Calculated properties

1. AlNiCo2 (Fm-3m, No. 225): hybrid DFT (HSE06) magnetic moment 0.8 μB per atom
2. SnAlCo4Mn2 (R-3m, No. 166): DFT (PBEsol) magnetic moment 1.1 μB per atom
3. MnSrSb2 (P4/nmm, No. 129): TPSS magnetic moment 0.0 μB per atom
4. Mn4LaCaGe4 (P4/mmm, No. 123): PBEsol+SOC magnetic moment 0.8 μB per atom
5. Sr2CoWO6 (Fm-3m), +1.6% biaxial strain in the (001) plane: DFT (PBEsol) magnetic moment 0.3 μB per atom
6. BiCr2IrO8 (Cmmm, No. 65): hybrid DFT (HSE06) (remark: doubtful) magnetic moment 0.3 μB per atom
7. ZrTaV2O6 (R3): hybrid DFT (HSE06) magnetic moment 0.5 μB per atom
8. Pt5Mn3 (P4/mmm, No. 123): PBEsol+SOC (remark: not the ground state) magnetic moment 1.6 μB per atom